Simulation summary

| Compound | Symmetry | Case | Functional | Remark | Magnetic moment per atom [μB/atom] | experiment |
|---|---|---|---|---|---|---|
| cesium hexafluoroosmate(V) (CsOsF6) | R-3m | - | HSE12s | - | 0.38 | - |
| Mn4Pd3Pt | P4/mmm | - | r2SCAN | not the ground state | 2.28 | - |
| MnPd2Pb | Fm-3m | +2.4% (001) biaxial strain | TM | - | 1.07 | - |
| Co2Ni3Cu | P4/mmm | - | optB88-vdW | - | 0.82 | - |
| CaMgVI6 | P312 | +1% biaxial strain in the (0001) plane | vdW-DF-cx | - | 0.33 | - |
| CaMn2Sn2 | I4/mmm | - | PBEsol | - | 0.00 | - |
| CoPt4Zn | P4/mmm | - | HSE06 | - | 0.46 | - |
| hexagonal iron germanide | - | -3% (10-10) biaxial strain | PBEsol | - | 0.56 | unstrained FeGe (B20, P213): saturation moment per atom = 0.5 μB (bulk, field-saturated helimagnet) |